First-principles data

crystal; space group; theory; result; measured
thallium(I) oxide; R-3m; optB86b-vdW; "density 10.13 g/cm³; decomposition energy (negative if stable) -85 meV per atom"; density 10.36 g/cm³ (rhombohedral)
Nb2Ba3O8; R-3; DFT (r2SCAN); "density 5.31 g/cm³; decomposition energy (negative if stable) 24 meV per atom; cohesion energy 6.37 eV atom⁻¹"; -
BaAs2S4; P21/c; r²SCAN+rVV10; "density 4.02 g/cm³; decomposition energy (negative if stable) 7 meV per atom; cohesion energy 3.85 eV atom⁻¹"; -
Ag2SeF6; P4_2/mnm; r²SCAN+rVV10; "density 4.82 g/cm³; decomposition energy (negative if stable) 80 meV per atom; cohesion energy 3.06 eV atom⁻¹"; -
chalcopyrite zinc silicon arsenide; I-42d; DFT (r2SCAN); "density 4.71 g/cm³; decomposition energy (negative if stable) -106 meV per atom; cohesion energy 3.25 eV atom⁻¹"; density 4.7 g/cm³ (chalcopyrite)
Pb15BaSe16; Im-3m; r²SCAN+rVV10; "density 7.96 g/cm³; decomposition energy (negative if stable) 6 meV per atom; cohesion energy 3.65 eV atom⁻¹"; -
Hg8Zn7TiO16; C2/m; r²SCANh; "density 9.18 g/cm³; decomposition energy (negative if stable) 149 meV per atom"; -
Ga2Na2GeS6; Fdd2; DFT (r2SCAN); "density 2.86 g/cm³; decomposition energy (negative if stable) -28 meV per atom; cohesion energy 3.64 eV atom⁻¹"; density 2.944 g/cm³ (orthorhombic, from X-ray cell)
Zn2PtHf; Cmcm; DFT (r2SCAN); "density 12.97 g/cm³; decomposition energy (negative if stable) 19 meV per atom; cohesion energy 4.43 eV atom⁻¹; electronic density of states at the Fermi level N(EF) 0.27 per eV per atom"; -
Rb2SeS; P31m; r²SCAN+rVV10; "density 3.26 g/cm³; decomposition energy (negative if stable) 14 meV per atom; cohesion energy 2.96 eV atom⁻¹"; -
Sn3Ir2; P6_3/mmc; DFT (PBEsol); "density 12.05 g/cm³; decomposition energy (negative if stable) 35 meV per atom; electronic density of states at the Fermi level N(EF) 0.34 per eV per atom"; -
Sn5Sr3Li2; P4/mbm; DFT (r2SCAN); "density 5.22 g/cm³; decomposition energy (negative if stable) 54 meV per atom; cohesion energy 3.07 eV atom⁻¹; electronic density of states at the Fermi level N(EF) 0.47 per eV per atom"; -